Simulation summary

low-density non-crystalline InGaZnO4 (mass density 5.24 g/cm³), In atom (neighbours O at 2.11, 2.16, 2.19 and 2.29 Å; H at 1.77 Å; nearest metal Zn at 3.12 Å; 1.77 Å from the defect) at interstitial H (charge -1; as H on metal; nearest metals In at 1.8 Å, In at 2.9 Å, Zn at 3.3 Å, In at 3.4 Å and Zn at 3.5 Å) by LAK on r2SCAN geometries (remark: such values missed their lab check, which had only other elements; a learned potential made the glass; usually not the lowest form at this charge) → quadrupole coupling C_Q of ¹¹⁵In -314 MHz, field-gradient asymmetry η 0.75